Q: What does LC-ωPBE-D3(BJ)/SMD//B3LYP-D4 give for the wet chemical oxidation of the Si-Si bond in silicon (cluster model Si(SiH3)(OH)2-SiH3) by aqueous ClO⁻ (microsolvated by 3 additional waters, 1 mol/L etchant, concerted oxidation) (remark: this method missed its lab check; the change with temperature is unreliable; only the oxidant's O transfer was searched, and its Cl transfer may be much faster)?
A: The per-bond log10 TST rate (rate in s⁻¹) for 1 M etchant at T = 80 °C is 4.1.

Q: What does HSE06 give for B on Si's site next to Te on Si's site in diamond cubic Si [Fd-3m] (net spin 0 μB at charge +1 and 1 μB at charge 0) (remark: depends on the cell's size; such values missed their lab check)?
A: The Franck–Condon energy EFC in final charge state +1, from the ground-state geometry of initial charge state 0 is 0.02 eV, the electron–phonon coupling strength (Huang–Rhys factor) in charge state +1, from the geometry of charge state 0 is 0.59, the ħω_eff, charge state q = +1, along the +1/0 configuration coordinate is 38 meV, the Franck–Condon energy EFC in final charge state 0, from the ground-state geometry of initial charge state +1 is 0.02 eV, the electron–phonon coupling strength (Huang–Rhys factor) in charge state 0, from the geometry of charge state +1 is 0.57 and the ħω_eff, charge state q = 0, along the +1/0 configuration coordinate is 36 meV.

Task: estimate the r2SCAN+rVV10 result for initially bare α-Al2O3(1-102), after replacing 4.1 O per nm² by S (1.22 nm^2 surface supercell) (remark: from a provisional projection).
Answer: mean S-Al ICOHP for added S bonded to 2 Al -5.97 eV and mean ICOBI per S–Al bond, added S with 2 Al neighbors 0.77

Q: What does HSE06 give for O vacancy near the amorphous Y2O3/amorphous SiO2 interface (4-coordinated site (all Y) in amorphous Y2O3, 1.3 Å away from interface 1) (remark: one site in one model)?
A: The total spin magnetisation in charge state +1 is 1 μB, the minimum yttrium–yttrium separation across the vacancy in the +1 charge state is 3.54 Å and the largest atomic Hirshfeld spin population, on Y, charge state +1 is 0.22 μB.

Q: What does ωB97X-D3(BJ) give for ScH2Br + AlH3 → ScH3 + AlH2Br (gas-phase ligand exchange)?
A: The first reactant's reacting Sc–Br bond length is 2.44 Å, the Mayer bond order of the reacting Sc-Br bond in the first reactant is 1.01, the Hirshfeld partial charge on the Sc atom of the first reactant is 0.69 e, the second reactant's reacting Al–H bond length is 1.59 Å, the Mayer's bond order for the reacting aluminum-hydrogen bond in the second-listed reactant is 0.95 and the aluminum partial charge in reactant 2 (Hirshfeld scheme) is 0.49 e.

Q: What does LAK on r2SCAN geometries give for an In atom (bonded to 5 O at 2.09 to 2.35 Å) in amorphous In-Ga-Zn oxide (In:Ga:Zn = 10:1:1) (defect-free, quenched sample 5) (remark: such values missed their lab check, which had only other elements; a learned potential made the glass)?
A: The ¹¹⁵In quadrupole coupling C_Q (eQV_zz/h) is -246 MHz.

Q: What does DD-PBE0 on HSE06 geometries give for a substitutional titanium impurity at the lanthanum site (Ti_La) in hexagonal La2O3 [P-3m1] (charge +2, spin 1/2, about Cs symmetry, nucleus: La with 7 O at 2.34 to 2.80 Å, 2.8 Å from the atom with the most spin, mean of 2 alike)?
A: The Voronoi spin population of the atom is -0.004 electrons.

Q: What does r2SCAN+rVV10 give for the ligand transfer F* + HBr → Br* + HF, which hands Br to a top Ca atom (originally bonded to 7 F) on (111) CaF2 surface (1.52 nm^2 surface supercell) (remark: this method missed its lab check on barriers; a barrierless path may exist; a higher saddle may lie on the way; a more strongly bound state lies off this path; the saddle covers only a later part of the step)?
A: The maximum energy climb along the path through desorption, from any state to a later one is 0.42 eV.

Q: What does HSE06 on r2SCAN geometries give for an O atom (bonded to 3 Ga; 2.56 Å from the defect) at an O vacancy with one H 2.2 Å away (charge -1; as H on metal; the missing O was bonded to 2 Ga and 1 Zn; the metals nearest to the vacant site are Ga at 1.6 Å, Ga at 1.7 Å, Zn at 2.4 Å, Ga at 3.0 Å and Ga at 3.1 Å) in amorphous GaZnO_x (Ga/Zn = 5/1) (remark: such values missed their lab check; a learned potential made the glass; metals trap two of the electrons)?
A: The ¹⁷O quadrupole coupling C_Q (eQV_zz/h) is 4.89 MHz.

Task: estimate the r2SCAN result for Fe on Nb's site in NbN [P-6m2].
Answer: Fe Bader charge 0.83 e, Fe site moment, m(Fe) 2.91 μB, defect relaxation volume -3.2 Å3, minimum Fe-N distance 2.28 Å and minimum Fe-Nb distance 2.82 Å

Q: What does a collision-limit estimate on ωB97M-V//PBE0-D3(BJ) give for the gas-phase reaction NiCl2(NH3) → NiCl2 + NH3 (remark: not checked against measurements)?
A: The log10 k∞ (s⁻¹), upper bound, 200 °C is 3.0, the log10 k∞ (s⁻¹), upper bound, 300 °C is 5.2 and the log10 k∞ (s⁻¹), upper bound, 400 °C is 6.8.

Q: What does r2SCAN+rVV10 give for the reaction O-SiH(NMe2)(OH)* + H2O → O-SiH(OH)2* + HNMe2 (co-reactant's ligand exchange; following O-H* + SiH(NMe2)3 → O-SiH(NMe2)2* + HNMe2 and then O-SiH(NMe2)2* + H2O → O-SiH(NMe2)(OH)* + HNMe2; the grafted Si is bonded to one O of the surface) on α-cristobalite SiO2(101) with 4.9 single silanols per nm² (1.63 nm² cell)?
A: The saddle-point distance R(Si···O) of the bond formed in the reaction is 2.39 Å, the saddle-point distance R(H···O) of the bond formed in the reaction is 1.08 Å, the saddle-point distance R(H···N) of the bond formed in the reaction is 1.04 Å, the interatomic O-H distance at the TS for the shorter of two bonds that break is 1.38 Å, the interatomic O-H distance at the TS for the longer of two bonds that break is 1.71 Å and the TS bond length of the scissile Si-N bond is 1.87 Å.

Task: estimate the PBEsol on HSE06 geometries result for a complex of a substitutional titanium impurity at the hafnium site and an oxygen self-interstitial (Ti_Hf–O_i) in HfO2 [Pca21] (charge -1, spin 1/2, about C1 symmetry, nucleus: Ti with 7 O at 1.86 to 2.44 Å, part of the defect, 2.96 Å from the atom with the most spin) (remark: this charge is never the stable one; the electron may be partly the host's own).
Answer: Voronoi spin population of the atom -0.011 electrons

Task: estimate the optB86b-vdW on r2SCAN geometries result for the titanium interstitial (Ti_i) in Ta2C [P-3m1] (remark: not checked against measurements; a lower, disordered structure isn't counted).
Answer: Ti defect formation energy (reference: elemental bulk Ti) 6.54 eV

Task: estimate the HSE06 (partly with r2SCAN force constants) + T-matrix and Boltzmann transport result for a substitutional titanium impurity at the aluminum site (Ti_Al) in w-AlN (defect conc. 1E20/cm3, q = -1, 2 unpaired e⁻, excl. free-carrier scattering) (remark: the same calculation in r2SCAN missed its lab check on dopants that give free carriers; the defect's scattering is probably a little low; leaves out scattering by the defect's spin or reorientation).
Answer: mean phonon-defect scattering rate τ⁻¹ at a frequency of 2 THz 1.1 ns⁻¹, mean phonon-defect scattering rate τ⁻¹ at a frequency of 3 THz 45 ns⁻¹, mean phonon-defect scattering rate τ⁻¹ at a frequency of 4 THz 74 ns⁻¹, mean phonon-defect scattering rate τ⁻¹ at a frequency of 6 THz 160 ns⁻¹, mean phonon-defect scattering rate τ⁻¹ at a frequency of 8 THz 96 ns⁻¹ and mean phonon-defect scattering rate τ⁻¹ at a frequency of 12 THz 90 ns⁻¹

Task: estimate the r2SCAN+rVV10 result for the band of the C-H stretch of CH3 bonded to N (mixed with the antisymmetric C-H stretch of CH3 bonded to N; the 3rd highest in wavenumber of 7 such; one mode per cell) at the reacting site after the step Ta(NMe2)5 → Ta(NMe2)4* + NMe2* on bare Ru(0001) (1.0 nm² cell) (remark: the product may have lower forms).
Answer: mean bond length ⟨r⟩ of the stretching bonds 1.096 Å, Cartesian IFC between the bonded atoms in the bond direction 28.8 eV/Å² and relative contribution of the named vibration to the band 62 %